Calculated properties

DFT (r2SCAN) gives YCu$_{2}$Ge$_{2}$ in No. 139 a computed E$_{gap}$ of 0.0 eV.
DFT (r2SCAN) predicts that ScPd2Cu in Fm-3m has an unscreened intraband plasma energy of 5.82 eV, a lowest-energy plasmon of 9.34 eV, a fraction of incident sunlight absorbed by an opaque specimen of 40 %, a luminous transmittance of a 10 nm thick film of 31 % and an absorptive part ε$_{2}$ of the interband dielectric function averaged from 800 to 2500 nm of 18.
DFT (r2SCAN) gives SrMgPdGe$_{2}$ in No. 119 an imaginary part of the dielectric constant due to interband transitions at 3 eV of 13 and an imaginary part of the dielectric constant due to interband transitions at 5 eV of 8.7.
DFT (r2SCAN) predicts that RbReF$_{6}$ in No. 166 has a valence band effective density of states N$_{v}$ at 300 K of 8.6e+20 per cm³ and an energy separation to the next valence band of the same spin of 0.00 eV.
DFT (r2SCAN) gives Y$_{3}$Rh$_{5}$Si$_{2}$ in No. 127 a shortest Rh–Si bond length of 2.39 Å, a shortest Y–Si bond length of 2.87 Å and a shortest Y–Rh bond length of 2.93 Å.
DFT (r2SCAN) gives Ba$_{3}$Cu$_{4}$Al$_{2}$ in No. 12 a L* of 81, a color coordinate a* of -4, a CIE 1976 b* coordinate of 9 and a colour coordinate C* (CIELAB) of 10.
r2SCAN+rVV10 predicts that RbGeVSe$_{3}$ in No. 11 has a formation energy relative to the convex hull of 31 meV atom⁻¹, a cohesive energy (E$_{coh}$) of 3.90 eV/atom and a density ρ of 4.72 g/cc.
DFT (r2SCAN) predicts that HfRu$_{2}$RhB in No. 123 has a L* of 73, a color coordinate a* of 2, a CIE 1976 b* coordinate of -5 and a colour coordinate C* (CIELAB) of 6.
DFT (r2SCAN) gives ReAl$_{6}$ in No. 63 a reflectance (λ = 450 nm) of 55 %, a reflectance (λ = 550 nm) of 54 %, a reflectance (λ = 633 nm) of 55 % and a reflectance (λ = 650 nm) of 55 %.
DFT (r2SCAN) gives Mg$_{2}$Au$_{8}$Sb in No. 12 an average Bader volume per Mg atom of 5.5 Å³, an average Bader volume per Au atom of 21.2 Å³ and an average Bader volume per Sb atom of 19.8 Å³.
DFT (r2SCAN) predicts that Ir$_{2}$CuInB in No. 123 has an iridium 5d density of states at the Fermi energy per eV per iridium atom of 0.23, a copper 3d density of states at the Fermi energy per eV per copper atom of 0.072, an indium 5s density of states at the Fermi energy per eV per indium atom of 0.023, an indium 5p density of states at the Fermi energy per eV per indium atom of 0.15 and a boron 2p density of states at the Fermi energy per eV per boron atom of 0.10.
r2SCAN shifted to the HSE06 gap predicts that Rb$_{3}$Rh$_{2}$O$_{4}$ in No. 63 has an energy at which direct absorption first reaches 10 per micrometre of 1.58 eV and a maximum theoretical PV efficiency for a 0.5-micrometer-thick absorber (direct absorption only) of 30.0 %.
DFT (r2SCAN) gives BaRhIn in P21/c a C$_{44}$ of 15.4 GPa, a C$_{55}$ of 14.8 GPa, a C$_{66}$ of 13.3 GPa, a C$_{15}$ of -5.6 GPa, a C$_{25}$ of -9.4 GPa and a C$_{35}$ of 2.1 GPa.
DFT (r2SCAN) gives CaScHfIr$_{2}$ in No. 119 a number of 3d electrons per scandium atom in filled states of 1.9, a normalized first moment of the occupied Sc 3d projected density of states about E$_{F}$ of -2.24 eV, a number of 5d electrons per hafnium atom in filled states of 3.0, a normalized first moment of the occupied Hf 5d projected density of states about E$_{F}$ of -2.46 eV, a number of 5d electrons per iridium atom in filled states of 8.2 and a normalized first moment of the occupied Ir 5d projected density of states about E$_{F}$ of -2.80 eV.
DFT (r2SCAN) gives Hf$_{3}$Co$_{6}$P$_{5}$ in No. 59 a net spin moment μ$_{S}$ from a spin-orbit calculation of 0.83 μB per formula unit.
r2SCAN+rVV10 predicts that Y$_{6}$SnGe$_{2}$Se$_{3}$ in No. 12 has an absorptive part ε$_{2}$ of the interband dielectric function averaged from 800 to 2500 nm of 14.